Calculated properties

r2SCAN+rVV10 gives LaPt$_{2}$(100) on a NbPd$_{3}$(001) substrate a work of separation of 4.04 J/m², a shortest distance across of 2.70 Å and a contact potential of -0.81 eV.
r2SCAN+rVV10 predicts that monoclinic HfZrO$_{4}$(001) [ferroelectric hafnia (100)] on an Ag$_{2}$BaSnS$_{4}$(001) substrate has a work of separation of 0.55 J/m², a shortest distance across of 2.40 Å and an interface dipole of 0.66 eV.
r2SCAN+rVV10 predicts that YMg(110) on a bcc W(110) substrate has a work of separation of 3.18 J/m², a shortest distance across of 2.78 Å and a contact potential of -1.31 eV.
r2SCAN+rVV10 predicts that HfSiO$_{4}$(100) on an AgInS$_{2}$(101) substrate has a work of separation of 0.49 J/m², a shortest distance across of 2.25 Å and an interface dipole of -0.34 eV.
r2SCAN+rVV10 predicts that F-43m AlSb(110) on P2/c InNbO4(110) has a work of separation of 1.06 J/m², a shortest distance across of 1.74 Å and an interface dipole of 0.32 eV.
r2SCAN+rVV10 predicts that FeNi$_{3}$(100) on a MgAu(100) substrate has a work of separation of 2.92 J/m², a shortest distance across of 2.46 Å and a contact potential of -0.11 eV.
r2SCAN+rVV10 gives NdZn(111) on a Ta$_{2}$C(0001) substrate a work of separation of 3.47 J/m², a shortest distance across of 2.73 Å and a contact potential of -1.50 eV.
r2SCAN+rVV10 predicts that KGa$_{3}$(110) on a SnSb$_{2}$Te$_{4}$(0001) substrate has a work of separation of 0.57 J/m², a shortest distance across of 2.69 Å and an interface dipole of -1.62 eV.
r2SCAN+rVV10 predicts that Fm-3m BaSe(100) on F-43m GaAs(110) has a work of separation of 0.34 J/m², a shortest distance across of 2.51 Å and an interface dipole of -1.08 eV.
r2SCAN+rVV10 predicts that I4/mmm Mn2Au(001) on Cmcm TiSi2(010) has a work of separation of 2.90 J/m², a shortest distance across of 2.38 Å and a contact potential of -0.39 eV.
r2SCAN+rVV10 predicts that P4/mmm MnPt(101) on Pm-3m PrCd(111) has a work of separation of 2.72 J/m², a shortest distance across of 2.78 Å and a contact potential of 1.35 eV.
r2SCAN+rVV10 predicts that AlAs(111)A on an InP(111)B substrate, lattice match 3 has a work of separation of 2.61 J/m², a shortest distance across of 2.36 Å and an interface dipole of -0.44 eV.
r2SCAN+rVV10 predicts that CuAu(101)/TiN(110) has a work of separation of 2.32 J/m², a work of adhesion (at most twice the metal's surface energy) of 2.32 J/m², a contact angle of 49 degrees and a spacing of 2.23 Å.
r2SCAN+rVV10 predicts that Hf$_{2}$N$_{2}$S(0001) on a hexagonal GaN(10$\bar{1}$0) substrate has a work of separation of 1.66 J/m², a shortest distance across of 2.06 Å and an interface dipole of 0.28 eV.
r2SCAN+rVV10 predicts that GdTaO$_{4}$(010) on an YF$_{3}$(101) substrate has a work of separation of 0.94 J/m², a shortest distance across of 2.23 Å and an interface dipole of -0.40 eV.
r2SCAN+rVV10 gives Im-3m Mo(111) on Fm-3m VH2(111) a work of separation of 3.04 J/m², a shortest distance across of 1.86 Å and a contact potential of -0.54 eV.